clean Si(001)-2×1, reaction SnH4(g) → SnH3* + H* (dissociative adsorption) at the two atoms of one dimer (bare Si and bare Si), 2.36 nm² cell
functional: rev-vdW-DF2//r2SCAN+rVV10
remark: r2SCAN+rVV10 missed its lab check on barriers; a barrierless path may exist
activation barrier (from the adsorbed state): 0.10 eV
overall barrier (largest rise from any state to a later one): 0.10 eV